DFT results

crystal, system, method, remark, result
amorphous HfOF2, "reaction Hf* + 4 F* + 4 SiH4(g) → Hf vacancy + HfH4(g) + 4 SiH3F(g) at a top Hf atom (originally bonded to 6 F), 1.39 nm² cell", RPBE//r2SCAN+rVV10, r2SCAN+rVV10 missed its lab check on which materials etch; one site of one small amorphous model, overall reaction energy per atom removed 5.81 eV
amorphous In-Ga-Zn oxide (In:Ga:Zn = 2:1:3), "O atom (of a hydroxyl; neighbours Ga at 1.91 Å (which has 4 O), Zn at 2.23 Å (5 O), In at 2.30 Å (6 O); H at 1.012 Å; 1.01 Å from the defect) at interstitial H (charge +1; as a hydroxyl; nearest metals Ga at 2.2 Å, Zn at 2.4 Å, Zn at 2.6 Å, Ga at 2.9 Å and In at 2.9 Å)", r²SCAN, "not checked against measurements; a learned potential made the glass; without the cell's charged background, about 0.2 eV higher per unit of positive charge; with the core hole its sign may differ", initial-state O 1s binding-energy shift (relative to its element's mean in the defect-free film) 1.20 eV; initial-state O 1s binding-energy shift (relative to the same atom without the defect) 1.52 eV